hexagonal Zr(10-11) grown on zircon-type ZrSiO4(100) / r2SCAN+rVV10 (remark: this method failed a lab check: work of separation) / work of separation per unit area: 1.81 J m-2
tetragonal AlInAs2(001) [zincblende (100)] grown on PbFCl-type LaSF(101), lattice match 3 / r2SCAN+rVV10 / work of separation per unit area: 0.818 J m-2 / shortest interfacial contact distance: 2.59 angstrom / dipole-induced potential shift at the interface: -0.107 eV